Computed values

formula  symmetry  method  bulk modulus [GPa]  measured
BiVO4  P21/c  r2SCAN meta-GGA  57  BiVO4 (C2/c): bulk modulus 150 GPa
Be$_{2}$GeS$_{4}$  I$\bar{4}$  r2SCAN meta-GGA  67  -
InP  -  r2SCAN meta-GGA  68  bulk modulus 71.1 GPa (zincblende, 300 K, derived from measured elastic constants, ultrasonic wave velocity)
NaBa$_{2}$Nb$_{4}$O$_{12}$  P4/mmm  r2SCAN meta-GGA  198  -